Calculated properties

With HSE, we obtain for interstitial Zn in BN (space group F-43m) a nearest-neighbour Zn–N distance, charge state +2 of 1.74 angstrom.
With HSE, we obtain for Zn on Ta's site in Ta3N5 (space group Cmcm) (on the 8f site with 6 N neighbours at a mean 2.09 Å) (remark: this charge state isn't settled) a nearest-neighbour Zn–N distance, charge state +1 of 1.96 angstrom, a zinc displacement from the lattice site in the +1 charge state of 0.28 angstrom, a nearest-neighbour Zn–N distance, charge state 0 of 1.96 angstrom, a zinc displacement from the lattice site in the 0 charge state of 0.25 angstrom, a nearest-neighbour Zn–N distance, charge state -3 of 1.96 angstrom and a zinc displacement from the lattice site in the -3 charge state of 0.12 angstrom.